Computed values

When a Mg substitutional on Ti neighboring the O vacancy (Mg_Ti–V_O) in rutile (TiO2) (charge -1, spin 1/2, about C1 symmetry, nucleus: Ti with 6 O at 1.92 to 2.00 Å, 3.58 Å from the atom with the most spin, mean of 2 alike) is calculated with HSE06 (remark: hardly checked against measurements for such a metal; the orbital term is left out, and may be large), the axial ⁴⁷Ti hyperfine coupling b (A∥ = a + 2b) is -0.38 MHz.